{"formula": "silanol-terminated SiO2(101) in the α-cristobalite structure, αOH = 4.9 OH/nm² (single silanols only)", "case": "reaction O-Hf(NEtMe)3* + HCOOH → O-Hf(NEtMe)2(O2CH)* + HNEtMe (co-reactant's ligand exchange; following O-H* + Hf(NEtMe)4 → O-Hf(NEtMe)3* + HNEtMe; the grafted Hf is bonded to one O and one OH of the surface), A = 1.63 nm² per surface cell", "xc": "ωB97M-V//r²SCAN+rVV10", "remark": "not checked against measurements; includes a rearrangement after desorption; other bonds change too", "energy of desorption of the gaseous product [eV]": -0.21}
{"formula": "Si(100)-(2×1), with one H on each dimer atom", "case": "etch step (*Si)SiCl3 + Cl(g) → *Si• + SiCl4(g) (Cl• breaking the last Si-Si back bond; once the site has reacted with 2 HCl), 1.18 nm² cell", "xc": "HSE06-D3(BJ)//r²SCAN+rVV10", "remark": "not checked against measurements; its electronic state is in doubt", "ΔE_des of the gaseous product [eV]": 0.52}